## HgZn4Se3STe [Pm]
PBE0 results
remark: doubtful: it includes the strain energy of another functional's geometry
ΔE_mix vs. R3m HgZn4Se4Te and R3m HgZn4S4Te: 5.820 meV atom⁻¹

## HgZn4SeS3Te [Pm]
PBE0 results
remark: doubtful: it includes the strain energy of another functional's geometry
ΔE_mix vs. R3m HgZn4Se4Te and R3m HgZn4S4Te: 7.325 meV atom⁻¹